Simulation summary

crystal	symmetry	theory	vib. free energy (50 K) [meV/atom]	vib. free energy (100 K) [meV/atom]	vib. free energy (200 K) [meV/atom]	vib. free energy (298 K) [meV/atom]	vib. free energy (600 K) [meV/atom]	vib. free energy (1000 K) [meV/atom]
BiAgCa	#186	r²SCAN+rVV10	18	11	-19	-60	-230	-516
ScSbO4	Cmmm	r²SCAN	73	72	66	53	-23	-178